Calculated properties

Compound & Symmetry & Functional & Result \\
\hline
BaSr2Mg3 & P4/mmm & DFT-r2SCAN & electrons per atom (filled shells, Ba 5p) 6.0; band centre from the Fermi level (filled shells, Ba 5p) -14.23 eV \\
potassium trichlorocuprate(I) & Pnma & r2SCAN+rVV10 & electrons per atom (filled shells, K 3p) 6.0; band centre from the valence band top (filled shells, K 3p) -13.48 eV; electrons per atom (filled shells, Cu 3d) 9.9; band centre from the valence band top (filled shells, Cu 3d) -0.59 eV; electrons per atom (filled shells, Cl 3p) 5.7; band centre from the valence band top (filled shells, Cl 3p) -3.70 eV \\
O₇Ru₂Sr₂ & Fd3̄m & DFT-r2SCAN & electrons per atom (filled shells, Ru 4d) 5.6; band centre from the Fermi level (filled shells, Ru 4d) -4.54 eV; electrons per atom (filled shells, O 2p) 4.9; band centre from the Fermi level (filled shells, O 2p) -3.21 eV \\
KCoB4O6F3 & P21/c & r2SCAN+U & electrons per atom (filled shells, K 3p) 6.0; band centre from the valence band top (filled shells, K 3p) -11.54 eV; electrons per atom (filled shells, Co 3d) 7.2; band centre from the valence band top (filled shells, Co 3d) -1.96 eV; electrons per atom (filled shells, B 2p) 1.0; band centre from the valence band top (filled shells, B 2p) -6.29 eV \\
Ba6SbSe2I3 & C2/m & r2SCAN+rVV10 & electrons per atom (filled shells, Se 4p) 5.4; band centre from the Fermi level (filled shells, Se 4p) -3.85 eV; electrons per atom (filled shells, I 5p) 5.7; band centre from the Fermi level (filled shells, I 5p) -5.53 eV \\
Ti8CoAg3 & P4/mmm & DFT-r2SCAN & electrons per atom (filled shells, Ti 3d) 2.9; band centre from the Fermi level (filled shells, Ti 3d) -1.38 eV; electrons per atom (filled shells, Co 3d) 7.8; band centre from the Fermi level (filled shells, Co 3d) -2.41 eV; electrons per atom (filled shells, Ag 4d) 9.7; band centre from the Fermi level (filled shells, Ag 4d) -5.40 eV \\
CoGa₂Y₆ & P6̄2m & DFT-r2SCAN & electrons per atom (filled shells, Ga 4p) 2.5; band centre from the Fermi level (filled shells, Ga 4p) -1.47 eV \\
Br₅HgKSn & C2/c & r2SCAN+rVV10 & electrons per atom (filled shells, Sn 5p) 1.4; electrons per atom (filled shells, Br 4p) 5.5; band centre from the valence band top (filled shells, Br 4p) -2.43 eV \\
Ag₄Ca₂LaSr & R3̄m & DFT-r2SCAN & electrons per atom (filled shells, La 5d) 2.8; band centre from the Fermi level (filled shells, La 5d) -1.57 eV; electrons per atom (filled shells, La 4f) 0.1; band centre from the Fermi level (filled shells, La 4f) -2.03 eV; electrons per atom (filled shells, Ag 4d) 9.9; band centre from the Fermi level (filled shells, Ag 4d) -4.99 eV \\
AgZnZr & C2/m & DFT-r2SCAN & electrons per atom (filled shells, Zr 4d) 3.3; band centre from the Fermi level (filled shells, Zr 4d) -1.54 eV; electrons per atom (filled shells, Ag 4d) 9.8; band centre from the Fermi level (filled shells, Ag 4d) -5.11 eV; electrons per atom (filled shells, Zn 3d) 9.9; band centre from the Fermi level (filled shells, Zn 3d) -7.31 eV \\
AuPd₂Sn₄ & R3̄m & DFT-r2SCAN & electrons per atom (filled shells, Pd 4d) 9.3; band centre from the Fermi level (filled shells, Pd 4d) -3.71 eV; electrons per atom (filled shells, Au 5d) 9.6; band centre from the Fermi level (filled shells, Au 5d) -5.02 eV; electrons per atom (filled shells, Sn 5s) 1.5; band centre from the Fermi level (filled shells, Sn 5s) -7.28 eV \\
H₁₂N₃O₇P & R3c & r2SCAN+rVV10 & electrons per atom (filled shells, O 2p) 4.9; band centre from the valence band top (filled shells, O 2p) -2.82 eV \\
MgRbScSe₃ & P2₁/m & r2SCAN+rVV10 & electrons per atom (filled shells, Rb 4p) 6.0; band centre from the valence band top (filled shells, Rb 4p) -10.51 eV; electrons per atom (filled shells, Sc 3d) 1.6; electrons per atom (filled shells, Se 4p) 5.1; band centre from the valence band top (filled shells, Se 4p) -1.80 eV \\
Sc2ZrRh & Imm2 & DFT-r2SCAN & electrons per atom (filled shells, Sc 3d) 1.8; band centre from the Fermi level (filled shells, Sc 3d) -1.56 eV; electrons per atom (filled shells, Zr 4d) 3.2; band centre from the Fermi level (filled shells, Zr 4d) -1.74 eV; electrons per atom (filled shells, Rh 4d) 8.4; band centre from the Fermi level (filled shells, Rh 4d) -3.04 eV \\
Sr2MgAg3Bi4 & P-4m2 & r2SCAN+rVV10 & electrons per atom (filled shells, Ag 4d) 9.9; band centre from the Fermi level (filled shells, Ag 4d) -5.35 eV; electrons per atom (filled shells, Bi 6s) 1.9; band centre from the Fermi level (filled shells, Bi 6s) -11.40 eV; electrons per atom (filled shells, Bi 6p) 4.2; band centre from the Fermi level (filled shells, Bi 6p) -2.99 eV \\
HgSe₄Y₅ & I4/m & r2SCAN+rVV10 & electrons per atom (filled shells, Y 4d) 2.2; electrons per atom (filled shells, Hg 5d) 9.8; band centre from the Fermi level (filled shells, Hg 5d) -7.94 eV; electrons per atom (filled shells, Se 4p) 4.6; band centre from the Fermi level (filled shells, Se 4p) -4.87 eV \\
Rb2CaMnBr6 & R-3 & r2SCAN+U+rVV10 & electrons per atom (filled shells, Rb 4p) 6.0; band centre from the valence band top (filled shells, Rb 4p) -9.28 eV; electrons per atom (filled shells, Mn 3d) 5.2; band centre from the valence band top (filled shells, Mn 3d) -2.86 eV; electrons per atom (filled shells, Br 4p) 5.7; band centre from the valence band top (filled shells, Br 4p) -1.33 eV \\
CsLiPaTe₃ & P2₁/m & r2SCAN+rVV10 & electrons per atom (filled shells, Cs 5p) 6.0; band centre from the valence band top (filled shells, Cs 5p) -9.03 eV; electrons per atom (filled shells, Pa 6d) 2.5; electrons per atom (filled shells, Pa 5f) 1.8; band centre from the valence band top (filled shells, Pa 5f) -0.72 eV; electrons per atom (filled shells, Te 5s) 1.7 \\
AgMg₂Sn₂ & Cmmm & DFT-r2SCAN & electrons per atom (filled shells, Ag 4d) 9.9; band centre from the Fermi level (filled shells, Ag 4d) -5.52 eV; electrons per atom (filled shells, Sn 5s) 1.7; band centre from the Fermi level (filled shells, Sn 5s) -6.90 eV; electrons per atom (filled shells, Sn 5p) 2.8; band centre from the Fermi level (filled shells, Sn 5p) -3.05 eV \\
Ag₃InTe₄Zr & P4̄3m & r2SCAN+rVV10 & electrons per atom (filled shells, Ag 4d) 9.9; band centre from the valence band top (filled shells, Ag 4d) -3.89 eV; electrons per atom (filled shells, In 5s) 1.8; band centre from the valence band top (filled shells, In 5s) -3.16 eV; electrons per atom (filled shells, In 5p) 1.2; electrons per atom (filled shells, Zr 4d) 3.1 \\
CsPuSF2 & Cmcm & DFT-r2SCAN & electrons per atom (filled shells, Cs 5p) 5.9; band centre from the Fermi level (filled shells, Cs 5p) -8.93 eV; electrons per atom (filled shells, Pu 6d) 1.4; band centre from the Fermi level (filled shells, Pu 6d) -4.29 eV; electrons per atom (filled shells, Pu 5f) 5.2; band centre from the Fermi level (filled shells, Pu 5f) -1.22 eV \\
BiIn₂Sn₂ & P3̄m1 & r2SCAN+rVV10 & electrons per atom (filled shells, In 5s) 1.4; band centre from the Fermi level (filled shells, In 5s) -4.49 eV; electrons per atom (filled shells, In 5p) 1.7; band centre from the Fermi level (filled shells, In 5p) -3.95 eV; electrons per atom (filled shells, Sn 5s) 1.7; band centre from the Fermi level (filled shells, Sn 5s) -6.44 eV \\
C₇H₆ClNO & P2₁/c & r2SCAN+rVV10 & electrons per atom (filled shells, C 2p) 2.8; band centre from the valence band top (filled shells, C 2p) -4.78 eV; electrons per atom (filled shells, H 1s) 0.7; band centre from the valence band top (filled shells, H 1s) -5.99 eV; electrons per atom (filled shells, O 2p) 4.5; band centre from the valence band top (filled shells, O 2p) -4.56 eV \\
C₁₈H₁₄O₄S₃ & P2₁ & r2SCAN+rVV10 & electrons per atom (filled shells, S 3p) 2.4; band centre from the valence band top (filled shells, S 3p) -4.96 eV \\